Computed values

Within rev-vdW-DF2, the band of the rock of CH3 bonded to N (mixed with the antisymmetric deformation of CH3 bonded to N; Si-N stretch of N bonded to two C and Si; the highest in wavenumber of 4 such; one mode per cell) at the reacting site after the step O-SiMe3* + SiH(NMe2)3 → O-SiH(NMe2)2* + SiMe3(NMe2) (earlier: SiMe3(NMe2) binds at O-H and loses NMe2 as HNMe2) on α-cristobalite SiO2(101) with 4.9 single silanols per nm² (1.6 nm² cell) (remark: such values missed their lab check in r2SCAN+rVV10; the product may have lower forms) is found to have a harmonic frequency of 1289 1/cm.